Simulation summary

1. MgScNi₄ (space group F-43m): OFR2 N(E) within ~0.4 eV of EF 0.838 states/eV per atom
2. Mg₄Mn₄Sn₃Ge (space group I4mm): r²SCAN N(E) within ~0.4 eV of EF 0.438 states/eV per atom, spin polarization P close to the Fermi level -29.56 %, highest zone-center phonon frequency of the computed cell 242.7 cm-1, maximum local spin moment 3.967 μ_B
3. TiSeTe (space group F-43m): r²SCAN N(E) within ~0.4 eV of EF 0.426 states/eV per atom, Hill shear modulus 18.92 GPa, Hill-averaged Young's modulus 48.87 GPa, elastic stiffness constant C11 59.82 GPa, elastic stiffness constant C12 28.64 GPa, elastic stiffness constant C44 21.54 GPa
4. Ir₆Zn₃Al₂Ga (space group Immm), +1.2% shear strain between [001] and [010]: r²SCAN+SOC N(E) within ~0.4 eV of EF 0.310 states/eV per atom